Compound & Symmetry & System & Method & Remark & Largest atomic spin magnetic moment [μ_B] \\
\hline
Bi2CoAlO6 & Pmm2 & -2.4% biaxial strain in the (001) plane & LDA+U & not the ground state & 2.973 \\
Li3Fe4NiO8 & C2/m & - & PBE+U & - & 4.270 \\
triclinic Mo$_2$MnCsO$_8$ & P$\bar{1}$ & - & r²SCAN & - & 3.700 \\
monoclinic H$_4$FeO$_2$Cl$_2$ & C2/m & - & revTPSS & - & 3.551 \\